formula  case  theory  remark  reactant E_ad (negative for exothermic adsorption) [eV]
(101) surface of α-cristobalite SiO2 with 4.9 Q³ silanols per nm²  reaction O-TaCl3(OH)* + H2O → O-TaCl2(OH)2* + HCl (co-reactant's ligand exchange; following O-H* + TaCl5 → O-TaCl4* + HCl and then O-TaCl4* + H2O → O-TaCl3(OH)* + HCl; the grafted Ta is bonded to one O and one OH of the surface), in-plane supercell area of 1.63 nm²  rev-vdW-DF2//r2SCAN+rVV10  not checked against measurements; includes a rearrangement of the surface  -0.97